Task: estimate the DFT-r2SCAN result for aluminum replacing silicon at the interface between CoSi₂(110) and Si(110) (0.8×10¹⁴ per cm²) (remark: an idealized interface; this method failed its lab check).
Answer: ΔΦBn (doped − undoped) 0.01 eV

Task: estimate the a dielectric-dependent hybrid+SOC result for SrHf0.5Sn0.5O3/PbZrO3 on SrHf0.5Sn0.5O3(001) (remark: this method failed a lab check: barrier for electrons).
Answer: conduction band offset Ec(PbZrO₃) − Ec(SrHf₀.₅Sn₀.₅O₃) -1.802 eV

Q: What does r²SCAN+rVV10 with HSE06 band edges give for monoclinic lanthanum oxyorthosilicate (010) grown on rhombohedral molybdenum disulfide (0001)?
A: The valence band offset Ev(La₂SiO₅) − Ev(MoS₂) is -1.33 eV and the conduction band offset Ec(La₂SiO₅) − Ec(MoS₂) is 3.50 eV.

Q: What does r²SCAN+rVV10 give for trigonal tantalum hemicarbide (0001) on cubic rhodium(111)?
A: The work of separation is 6.38 J/m2, the shortest interatomic distance across the interface is 2.44 Å and the contact potential difference Φ(Ta₂C) − Φ(Rh) is -0.17 eV.

Task: estimate the DFT-HSE06 result for arsenic replacing germanium at the interface between NiGe(001) and Ge(001) (1.03×10¹⁴ per cm²) (remark: the contact is strongly strained; the reference site may not be converged; an idealized interface; the same calculation in r2SCAN failed its lab check).
Answer: E(impurity at interface) − E(impurity in bulk Ge) -1.05 eV, segregation energy from bulk NiGe -0.60 eV and partition energy in NiGe relative to Ge -0.45 eV

Q: What does r²SCAN+rVV10 give for Fm-3m TiN(100) on P21/m HfS3(001) (remark: this method failed a lab check: work of separation)?
A: The work of separation is 1.05 J/m2.

Task: estimate the HSE06+SOC result for the junction between indium arsenide and AlAs₁₋ₓSbₓ (x = 0.5625), pseudomorphic on InAs(001).
Answer: conduction band offset Ec(AlAs₀.₄₃₇₅Sb₀.₅₆₂₅) − Ec(InAs) 1.084 eV, valence band offset Ev(InAs) − Ev(AlAs₀.₄₃₇₅Sb₀.₅₆₂₅) -0.048 eV, calculated band gap of InAs 0.300 eV and calculated band gap of AlAs₀.₄₃₇₅Sb₀.₅₆₂₅ 1.336 eV

Q: What does DFT-r2SCAN give for InNi on amorphous Al2O3 (remark: a learned potential made the glass; this method failed a lab check: effective work function on HfO₂)?
A: The eWF is 3.985 eV.

Q: What does r²SCAN+rVV10 give for tetragonal hafnium silicate (110) on cubic tantalum nitride (100) (remark: this method missed its lab check)?
A: The total (electronic + ionic) dielectric constant of the film's bulk phase along the interface normal is 11.4 and the optical dielectric constant of the film's bulk crystal along the film normal is 3.66.

Q: What does DFT-r2SCAN give for the Au₂Ga/germanium(001) interface?
A: The energy per unit interface area is 0.50 J/m2.

Q: What does r²SCAN+rVV10 give for lanthanum aluminate (112̄0) with a ruthenium(0001) overlayer?
A: The metal–substrate distance is 1.89 Å.

Q: What does r²SCAN+rVV10 with HSE06 band edges give for tetragonal Zr₃Te(110)/cubic manganese selenide (100) (remark: this method failed a lab check: a barrier's change between two metals on one substrate)?
A: The Schottky barrier to the conduction band is 0.74 eV and the Schottky barrier to the valence band is 1.45 eV.